Simulation summary

Within r2SCAN+rVV10, one Fe atom on substrate-free graphene with a V6 hole (one C6 ring removed) and one H attached to each of its 6 rim atoms (at the energy maximum along the penetration reaction coordinate) (remark: the spin state depends on the k-mesh; the top is a crossing of two electronic states) is found to have a m_Hirshfeld(Fe) of 2.44 μ_B and a total magnetization of 2 μ_B.